DD-RSH-CAM run on InScFr2I6 (Fm-3m), on the lattice of Fr2YInI6 finished: computed smallest direct gap = 4.008 eV
vdW-DF2 run on CaRaBaSO6 (F-43m) finished: average volume per atom = 14.4 A^3/atom
PBEsol run on CuNi2Co (R-3m) finished: average volume per atom = 10.6 A^3/atom
r²SCAN run on PbMn4Ca2Ge3 (Amm2), on the lattice of Ba2Mn4PbGe3 (remark: doubtful: it relaxed to a cell whose proportions differ from the given one's by over 8%) finished: lowest zone-center optical phonon frequency (negative if imaginary) = 48.57 cm⁻¹